DFT results

Calculations on a neutral Se-on-Te antisite (3-fold site) in Te2Se in R3m (48-atom cell) with TM yield a theoretical largest energy gap near the Fermi level of 0.448 eV and a theoretical E<sub>gap</sub> (HOMO-LUMO) of 0.448 eV. Calculations on a Se dopant on a S site (SeS) (site 2 of 3) in orthorhombic CZGeS (1-in-16 replacement) with r2SCAN+D3(BJ) yield a theoretical largest energy gap near the Fermi level of 0.910 eV and a theoretical E<sub>gap</sub> (HOMO-LUMO) of 0.910 eV. In experiments on undoped Cu2ZnGeS4 (wurtz-stannite, Pmn21), the band gap is 2.02 eV (300 K, indirect, average or recommended value). With OFR2, we obtain for tribarium silicate (Ba<sub>3</sub>SiO<sub>5</sub>) in P-43m a theoretical largest energy gap near the Fermi level of 3.011 eV and a theoretical E<sub>gap</sub> (HOMO-LUMO) of 3.011 eV. With HISS, we obtain for TiVCl<sub>6</sub> in C2/m a theoretical largest energy gap near the Fermi level of 1.862 eV, a theoretical E<sub>gap</sub> (HOMO-LUMO) of 1.862 eV and a maximum spin magnetic moment on a single atom of 2.421 μ_B. Calculations on Sr2CuF6 in Cmce with DD-r2SCANH (remark: doubtful) yield a theoretical largest energy gap near the Fermi level of 10.35 eV. Calculations on a Zr dopant on a Bi site (ZrBi) in CsRb<sub>2</sub>BiF<sub>6</sub> in R3 (1-in-4 replacement) with HSE06 (remark: doubtful: a missing or small moment may come from starting with too little spin, or none) yield a theoretical largest energy gap near the Fermi level of 5.851 eV and a theoretical E<sub>gap</sub> (HOMO-LUMO) of 0.000 eV. Calculations on a Pt dopant on a Hf site (PtHf) in tetragonal strontium hafnium oxide in I4/mcm (25% Pt doping) with GW (G0W0@r2SCAN) yield a theoretical largest energy gap near the Fermi level of 3.948 eV and a theoretical E<sub>gap</sub> (HOMO-LUMO) of 3.948 eV. In the lab, undoped SrHfO3 (cubic perovskite, Pm-3m) shows a band gap of 6.1 eV. With GGA-PBEsol, we obtain for a neutral sulfur-on-selenium antisite in ordered ZnS0.25Se0.25Te0.5 in No. 82 (32-atom supercell) a theoretical largest energy gap near the Fermi level of 1.286 eV and a theoretical E<sub>gap</sub> (HOMO-LUMO) of 1.286 eV. Calculations on I substituting for Se (site 3 of 3) in Mo4Se3Te5 in Pm (1 in 6) with r2SCAN+rVV10 yield a theoretical largest energy gap near the Fermi level of 0.640 eV and a theoretical E<sub>gap</sub> (HOMO-LUMO) of 0.000 eV. Calculations on a neutral Te vacancy defect (VTe) (next to 3 Hg and 1 Zn) in HgZn<sub>3</sub>STe<sub>3</sub> in P3m1 (32 atoms/cell) with HSE06 yield a theoretical largest energy gap near the Fermi level of 0.605 eV and a theoretical E<sub>gap</sub> (HOMO-LUMO) of 0.605 eV. Calculations on K<sub>2</sub>HgGeI<sub>6</sub> in R3 with GGA-PBEsol (remark: doubtful: it relaxed to a cell whose proportions differ from the given one's by over 8%) yield a theoretical largest energy gap near the Fermi level of 1.472 eV and a theoretical E<sub>gap</sub> (HOMO-LUMO) of 1.472 eV. With HSE06, we obtain for Ba<sub>2</sub>CN<sub>2</sub>Br<sub>2</sub> in C2/m a theoretical largest energy gap near the Fermi level of 4.991 eV and a theoretical E<sub>gap</sub> (HOMO-LUMO) of 4.991 eV. Calculations on Pb<sub>4</sub>Sn<sub>3</sub>Se<sub>2</sub>Te<sub>5</sub> in Cm with r²SCAN yield a theoretical largest energy gap near the Fermi level of 0.503 eV and a theoretical E<sub>gap</sub> (HOMO-LUMO) of 0.503 eV. Calculations on a neutral O vacancy defect (VO) (site 4 of 4) in Mg<sub>4</sub>SnSiO<sub>8</sub> in P3m1 (42 atoms/cell) with DD-PBE0 yield a theoretical largest energy gap near the Fermi level of 4.768 eV and a theoretical E<sub>gap</sub> (HOMO-LUMO) of 4.768 eV. Calculations on a Ga dopant on a N site (GaN) in pyrite-type SiN<sub>2</sub> (1-in-32 replacement) with HSE06 yield a theoretical largest energy gap near the Fermi level of 2.473 eV, a theoretical E<sub>gap</sub> (HOMO-LUMO) of 1.602 eV, a total magnetization of the cell of 2 μ_B and a maximum spin magnetic moment on a single atom of 0.158 μ_B. With HSE06, we obtain for a two-dimensional (2D) nanosheet of InSbSe<sub>3</sub> a theoretical largest energy gap near the Fermi level of 0.787 eV and a theoretical E<sub>gap</sub> (HOMO-LUMO) of 0.787 eV. With r2SCAN+D4, we obtain for a Be dopant on a Si site (BeSi) (site 4 of 8) in 24R-carborundum (3.12% Be doping) (remark: doubtful) a theoretical largest energy gap near the Fermi level of 1.426 eV. In experiments on undoped SiC (24R, R3m), the band gap is 2.73 eV. With r2SCAN+rVV10, we obtain for CsCaMnCl<sub>6</sub> in C2 a theoretical largest energy gap near the Fermi level of 1.636 eV and a theoretical E<sub>gap</sub> (HOMO-LUMO) of 0.836 eV. Calculations on a neutral Al vacancy (site 1 of 2) in In3GaAl2As6 in Cm (36-atom cell) with r2SCANh (remark: doubtful: the moment doesn't fit the electron count, so bands are partly filled on this k-mesh) yield a theoretical largest energy gap near the Fermi level of 0.666 eV, a theoretical E<sub>gap</sub> (HOMO-LUMO) of 0.000 eV, a total magnetization of the cell of 1.5 μ_B and a maximum spin magnetic moment on a single atom of 0.326 μ_B. With HSE06, we obtain for Si substituting for Al (site 1 of 2) in Ga4Al3Sb7 in P1 (1 in 6) a theoretical largest energy gap near the Fermi level of 0.847 eV and a theoretical E<sub>gap</sub> (HOMO-LUMO) of 0.000 eV. With rMS-RPBEl, we obtain for a neutral O vacancy defect (VO) (site 1 of 4) in NaScAs<sub>2</sub>O<sub>7</sub> in C2 (33 atoms/cell) a theoretical largest energy gap near the Fermi level of 2.962 eV and a theoretical E<sub>gap</sub> (HOMO-LUMO) of 2.962 eV. With HSE06, we obtain for a Se dopant on a P site (SeP) (site 2 of 2) in Al<sub>7</sub>P<sub>4</sub>As<sub>3</sub> in C2 (1-in-8 replacement) a theoretical largest energy gap near the Fermi level of 2.129 eV and a theoretical E<sub>gap</sub> (HOMO-LUMO) of 0.000 eV. Calculations on neutral antisite P on the Sb sublattice (PSb) (site 2 of 2) in Al<sub>7</sub>P<sub>2</sub>As<sub>3</sub>Sb<sub>2</sub> in R3m (56 atoms/cell) with RS-DDH yield a theoretical largest energy gap near the Fermi level of 1.055 eV and a theoretical E<sub>gap</sub> (HOMO-LUMO) of 1.055 eV. With RS-DDH, we obtain for Mn substituting for Cu in 2H-ScCuO2 in P63/mmc (1 in 8) (remark: doubtful) a theoretical largest energy gap near the Fermi level of 1.391 eV. Measurements on undoped ScCuO2 (phase not stated) find an optical gap of 3.3 eV.